Calculations on tetragonal HfNiGe₂ (space group P4/nmm) with PBEsol yield a DOS near E_F (about ±0.2 eV) of 0.591 states/eV per atom, an arithmetic mean of the Voigt and Reuss shear moduli of 75.98 GPa, a Young's modulus E in the Hill approximation of 192.8 GPa, a stiffness matrix element C11 of 221.2 GPa, a stiffness matrix element C12 of 89.88 GPa and a stiffness matrix element C13 of 106.9 GPa.
With PBEsol, we obtain for rock-salt gallium telluride (space group Fm3̄m) a DOS near E_F (about ±0.2 eV) of 0.395 states/eV per atom and an average electron speed at the Fermi level of 11.55 10⁵ m/s.
With r2SCAN, we obtain for D022 VPd₃(100) (space group I4/mmm) (3.8 Å slab) (remark: not the ground state) a DOS near E_F (about ±0.2 eV) of 1.029 states/eV per atom, a spin polarization ratio near the Fermi energy of 50.54 % and a largest local spin magnetic moment μ_spin of 1.850 μB.
Calculations on tetragonal TaV₅W₄(110) (space group P4/mmm) (8.7 Å slab) with r2SCAN yield a DOS near E_F (about ±0.2 eV) of 0.933 states/eV per atom.
With HSE06, we obtain for CaBe2Ge2-type CeNi₂As₂(100) (8.3 Å slab) a DOS near E_F (about ±0.2 eV) of 0.510 states/eV per atom.
With r2SCAN, we obtain for NbW2Mo4 (space group I4mm) a DOS near E_F (about ±0.2 eV) of 0.389 states/eV per atom.
With HSE06, we obtain for the (100) surface of Sr2Cu3O5 (space group Cmmm) (7.8 Å film) a DOS near E_F (about ±0.2 eV) of 0.348 states/eV per atom.
Calculations on a (101̄0) slab of Y₆GaAs₂ (~14 Å thick, indexed on the ordered crystal's axes, outermost Y replaced by Sc) with HSE06 yield a DOS near E_F (about ±0.2 eV) of 0.655 states/eV per atom.
Calculations on tetragonal MgCu₄P₂(001) (space group P4₂/mnm) (5.6 Å slab) with HSE06 yield a DOS near E_F (about ±0.2 eV) of 0.189 states/eV per atom.
With HSE06, we obtain for monoclinic Pd₈Cu₂In(100) (space group C2/m) (6.6 Å slab) a DOS near E_F (about ±0.2 eV) of 0.420 states/eV per atom.
With PBEsol, we obtain for orthorhombic La₃PAs₂ (space group Immm) a DOS near E_F (about ±0.2 eV) of 0.118 states/eV per atom.
With HSE06, we obtain for tetragonal MnFe₄Al₃(110) (space group P4/mmm) (7.9 Å slab) a DOS near E_F (about ±0.2 eV) of 0.247 states/eV per atom, a spin polarization ratio near the Fermi energy of 3.88 % and a largest local spin magnetic moment μ_spin of 3.621 μB.
With PBEsol, we obtain for tetragonal TiNbPdZn(110) (space group P4mm) (5.9 Å slab) a DOS near E_F (about ±0.2 eV) of 0.969 states/eV per atom.
Calculations on a (101) slab of Fe₃Pt₂Pd (approximately 10 Å in thickness, {301}-oriented with respect to the parent tetragonal axes) with r2SCAN yield a DOS near E_F (about ±0.2 eV) of 0.609 states/eV per atom, a spin polarization ratio near the Fermi energy of -49.76 % and a largest local spin magnetic moment μ_spin of 3.347 μB.
With PBEsol, we obtain for hexagonal Ni₆Zn₂Ge(101̄0) (space group P6̄2m) (11.7 Å slab) a DOS near E_F (about ±0.2 eV) of 0.854 states/eV per atom.
Calculations on tetragonal YRhPO(100) (space group P4/nmm) (7.8 Å slab) with PBEsol yield a DOS near E_F (about ±0.2 eV) of 0.222 states/eV per atom.
Calculations on HfSbTe4 (space group C2/m) with r2SCAN+D3(BJ) yield a DOS near E_F (about ±0.2 eV) of 0.419 states/eV per atom.
Calculations on tetragonal ScZr₄Cu(110) (space group P4/mmm) (4.5 Å slab) with vdW-DF-cx yield a DOS near E_F (about ±0.2 eV) of 1.432 states/eV per atom.
Calculations on rhombohedral Ti₃TaC₂N₂(112̄0) (space group R3̄m) (7.6 Å slab) with SCAN+rVV10 yield a DOS near E_F (about ±0.2 eV) of 0.393 states/eV per atom.
Calculations on a (0001) slab of Mn₂Ga₂Si (~10 Å thick, indexed on the ordered crystal's axes, outermost Ga replaced by Al) with vdW-DF-cx yield a DOS near E_F (about ±0.2 eV) of 0.605 states/eV per atom, a spin polarization ratio near the Fermi energy of 29.55 % and a largest local spin magnetic moment μ_spin of 2.730 μB.
Calculations on rhombohedral Sc₄Au₃Ge(101̄0) (space group R3̄m) (6.8 Å slab) with PBEsol yield a DOS near E_F (about ±0.2 eV) of 0.796 states/eV per atom.
Calculations on orthorhombic Au₃Cu₂In(010) (space group Cmmm) (6.5 Å slab) with WC yield a DOS near E_F (about ±0.2 eV) of 0.307 states/eV per atom.
Calculations on rhombohedral Sc₄RhAu₂Ag(101̄0) (space group R3̄m) (5.4 Å slab) with PBEsol yield a DOS near E_F (about ±0.2 eV) of 0.899 states/eV per atom.
With r2SCAN, we obtain for monoclinic Ca₃Ir₂Ge₄(010) (space group C2/m) (6.4 Å slab) a DOS near E_F (about ±0.2 eV) of 0.352 states/eV per atom.
Calculations on rhombohedral Fe₄Ni(101̄1) (space group R3̄m) (8.4 Å slab) with SOGGA yield a DOS near E_F (about ±0.2 eV) of 1.153 states/eV per atom, a spin polarization ratio near the Fermi energy of -70.31 % and a largest local spin magnetic moment μ_spin of 2.894 μB.
With r2SCAN, we obtain for the (10-10) surface of ZrNbMn4 (space group P-3m1) (8.3 Å film) a DOS near E_F (about ±0.2 eV) of 0.915 states/eV per atom, a spin polarization ratio near the Fermi energy of 1.85 % and a largest local spin magnetic moment μ_spin of 3.986 μB.
Calculations on tetragonal Hf₄IrAu(110) (space group P4/mmm) (4.6 Å slab) with r2SCAN yield a DOS near E_F (about ±0.2 eV) of 0.951 states/eV per atom.
Calculations on rhombohedral CoCuAl₅ (space group R3m) with optPBE-vdW yield a DOS near E_F (about ±0.2 eV) of 0.431 states/eV per atom, a spin polarization ratio near the Fermi energy of -12.03 % and a largest local spin magnetic moment μ_spin of 0.590 μB.
Calculations on orthorhombic CrCo₂(001) (space group Cmcm) (3.9 Å slab) with r2SCAN (remark: doubtful) yield a DOS near E_F (about ±0.2 eV) of 0.951 states/eV per atom, a spin polarization ratio near the Fermi energy of 43.63 % and a largest local spin magnetic moment μ_spin of 2.904 μB.
With HSEsol, we obtain for tetragonal Ru₂IrSi₃(110) (space group P4/mmm) (4.2 Å slab) (remark: doubtful) a DOS near E_F (about ±0.2 eV) of 0.369 states/eV per atom.
Calculations on monoclinic Ag₂In₃(100) (space group C2/m) (9.0 Å slab) with PBEsol (remark: doubtful) yield a DOS near E_F (about ±0.2 eV) of 0.393 states/eV per atom.
With HSE06, we obtain for L10 AuCu(101) (space group P4/mmm) (15.5 Å slab) (remark: doubtful) a DOS near E_F (about ±0.2 eV) of 0.245 states/eV per atom.